Al diffusion along the (21-31) twin boundary in hcp Ru | PBEsol (remark: the same calculation in r2SCAN missed its lab check) | Q ∥ [-12-1-3] (incl. any defect formation) 2.69 eV | activation energy including any defect formation (in the plane, perpendicular to [-12-1-3]) 3.16 eV | activation energy difference relative to bulk diffusion, along the easiest direction -2.35 eV | ΔQ + E$_{seg}$ for the direction of lowest activation energy, with ΔQ = Q$_{gb}$ − Q$_{bulk}$ -3.00 eV